First-principles data

crystal, symmetry, system, functional, remark, result
reaction Ni(CH2CHCH2)(Cp)* → Ni(cyclo[CCHCHCHCH])(CH2CHCH2)* + H* on Al-terminated NiAl(100), -, -, harmonic transition-state theory on optB88-vdW//rev-vdW-DF2, "the same calculation in rev-vdW-DF2 missed its lab check on barriers; an adsorbate's ring lies on the surface, and has nearly left its metal", "log10 of the backward rate constant in s⁻¹ (300 °C, per site at unit coverages) -0.8"
gas-phase dissociative ionization e⁻ + Mg(EtCp)F → Mg(EtCp)⁺ + F + 2 e⁻, -, -, B2GP-PLYP-D3(BJ)//ωB97X-D3(BJ), not checked against measurements, thermochemical threshold energy at 0 K 12.49 eV
O dangling bond (backed by one Si) with added F near the interface of SiO2 on Si(001), -, "in the amorphous SiO₂, 4.0 Å away from interface 1", HSE, one site in one model; the passivant doesn't stay bonded at the defect; the defect moves or rebonds away from this site, "net spin moment (charge state -1) 1 μB; length of the F atom's shortest bond, to Si (charge state -1) 1.657 Å; intrinsic atomic orbital (IAO) charge of the F atom (charge state -1) -0.59 e; largest Hirshfeld spin of one atom, on O (charge state -1) 0.82 μB"
a-GaZnO (Ga:Zn = 1:5), -, "Ga atom (with a share of the trapped electrons; neighbours O at 1.83, 1.85 and 1.99 Å; nearest metal Ga at 2.42 Å; 1.27 Å from the defect) at an O vacancy (charge 0; the missing O was bonded to 2 Ga and 1 Zn; nearest metals Ga at 1.3 Å, Ga at 1.5 Å, Zn at 2.6 Å, Zn at 3.1 Å and Zn at 3.1 Å)", r²SCAN, not checked against measurements; a learned potential made the glass; with the core hole its sign may differ, initial-state Ga 1s binding-energy shift (relative to its element's mean in the defect-free film) -0.12 eV; initial-state Ga 1s binding-energy shift (relative to the same atom without the defect) -0.07 eV
TiN, Fm3̄m, "open step edge running parallel to [112̄] on Ti-terminated (111) terraces, monolayer-high unreconstructed step from the (153) vicinal surface, terrace width 4.5 Å, most stable edge termination in PBEsol for μ midway between the elemental limits, lowest-coordinated edge atom Ti (CN 3), N excess of 1 per step period over bulk plus terraces", RPBE on rescaled PBEsol geometries, the same calculation in r2SCAN+rVV10 missed its lab check; the unreconstructed terrace may be unstable against steps, "step formation energy per period (chemical potentials midway between the pure elements' limits) -856 meV; step formation energy per length (chemical potentials midway between the pure elements' limits) -163.2 meV/Å; step formation energy per period (Ti-rich, at pure Ti's chemical potential) 679 meV; step formation energy per period (N-rich, at pure N's chemical potential) -2390 meV"
short-circuited W(110)/Hf₀.₅Zr₀.₅O₂(001)/W(110) capacitor with a polar Pca2_1 film, -, "8 cation planes thick, ordered alloy, bcc W strained to fit the film, abrupt single-domain model, polarization counted from cubic fluorite, with Mg in place of all the outermost cations and 1 O removed for each outermost cation at its top interface, at the bottom electrode", PBEsol with a finer k-mesh on r²SCAN+rVV10 geometries, the same calculation in r2SCAN+rVV10 missed its lab check; includes any change in the interface's bonding, change in the electron barrier on polarization switching (pointing away from the electrode minus toward it) -0.28 eV
amorphous In-Ga oxide (In:Ga = 1:5), -, "O atom (bonded to 3 Ga; 3.17 Å from the defect) at an O vacancy holding one H (charge -1; as H on metal; the missing O was bonded to 3 Ga; nearest metals Ga at 1.9 Å, Ga at 2.1 Å, Ga at 2.2 Å, Ga at 3.2 Å and Ga at 3.3 Å)", HSE06 on r²SCAN geometries, "such values missed their lab check; a learned potential made the glass; metals trap two of the electrons, and in HSE06 such forms are almost never as stable as charge +1", quadrupole coupling C_Q of ¹⁷O 5.72 MHz
TaSi₂, P6₂22, "H interstitial (Hᵢ), most favorable position, H surrounded by 2 Si and 2 Ta atoms, with respect to H in gaseous H₂", RPBE on rescaled r²SCAN geometries, not checked against measurements, solution energy (without zero-point energy) 1.09 eV; solution energy (with zero-point energy from r2SCAN) 1.16 eV
Si(OH)₃-N(CH₃)SiH₃ cluster (model of SiCN) at the intermediate of Si-N bond scission by H₃O⁺ acid hydrolysis in water, -, "3 further explicit waters, etchant at 1 mol/L, associative path; at this point: adduct", ωB97M-V/SMD//B3LYP-D4, -, Si-N Wiberg bond order (bond to the leaving group) 0.44; intrinsic atomic orbital charge on the central Si 1.85 e; intrinsic atomic orbital charge on the leaving N -0.78 e
clean Ni(111), -, "ordered monolayer of the thiol C10H5F17S (R-SH → RS* + ½ H2, R = 1H,1H,2H,2H-perfluorodecyl), coverage 2.4 molecules nm⁻², 1 per surface cell", BEEF-vdW on rev-vdW-DF2 geometries, not checked against measurements; uncertain by about 0.2 μB, change in the ferromagnetic slab's spin moment on coating -0.7 μB per molecule
Ga_Si defect near the interface of SiO₂ with the polar faces of GaN, -, "2.5 Å into the amorphous SiO2 from interface 1, the Ga face, (0001), of GaN against SiO2, at a site bonded to 4 O, Fermi level at the VBM of GaN, against α-Ga and Si", r²SCAN, one site in one model; not checked against measurements, formation energy (charge -1) 5.90 eV
"Te-doped AlP (F-43m, 6.25% of P sites substituted, 1.5×10²¹ cm⁻³)", -, "periodically repeated neutral dopants, lattice constants fixed at the undoped r2SCAN values, no SOC", LAK on r²SCAN geometries, not checked against measurements, shift of the valence band edge on doping (aligned at the host's cores) -0.065 eV; spectral weight kept by the valence band edge 99 %; share of the valence band edge on Te 8.4 %; shift of the conduction band edge on doping (aligned at the host's cores) -0.110 eV; spectral weight kept by the conduction band edge 99 %; share of the conduction band edge on Te 4.3 %
a-GaZnO (Ga:Zn = 1:2), -, "O atom (bonded to 1 Ga and 3 Zn; to 1 Ga and 2 Zn without the defect; 2.71 Å from the defect) at an O vacancy (charge 0; the missing O was bonded to 4 Zn; nearest metals Zn at 1.5 Å, Zn at 1.6 Å, Zn at 1.9 Å, Zn at 2.2 Å and Zn at 3.1 Å)", HSE06 on r²SCAN geometries, such values missed their lab check; a learned potential made the glass, quadrupole coupling C_Q of ¹⁷O -3.48 MHz
the gas-phase protolysis NiCp2 + PH3 → Ni(PH2)Cp + CpH, -, -, transition-state theory with Eckart tunneling on PW6B95-D3(BJ)//ωB97X-D3(BJ), the same calculation in ωB97M-V missed its lab check on rates, "log10 of the rate constant in cm³ molecule⁻¹ s⁻¹ (100 °C, high-pressure limit) -31.1; log10 of the rate constant in cm³ molecule⁻¹ s⁻¹ (200 °C, high-pressure limit) -27.2; log10 of the rate constant in cm³ molecule⁻¹ s⁻¹ (300 °C, high-pressure limit) -24.6; log10 of the rate constant in cm³ molecule⁻¹ s⁻¹ (400 °C, high-pressure limit) -22.7"
perovskite SrHfO₃ supercell of 8 formula units with 1 Sr replaced by Bi and another 1 by Li, -, "min-energy config. found, stress = 0, SG Pm", r²SCAN+rVV10, not checked against measurements, mean bond length of Sr 2.664 Å; shortest bond of Sr 2.467 Å; effective coordination number of Sr 8.1; largest displacement of Sr from its ideal site 0.25 Å; mean bond length of Bi 2.397 Å; shortest bond of Bi 2.230 Å
otherwise clean InP(110) surface, -, "reaction H* + H* → H2(g) (recombinative desorption) at two bonded surface atoms (In-H and P-H), 1.47 nm² supercell", HSE06-D3(BJ)//r²SCAN+rVV10, not checked against measurements, "reaction energy (to the separated products) 0.35 eV; reaction energy (to the adsorbed products, before desorption) 0.23 eV; desorption energy of the gaseous product 0.12 eV"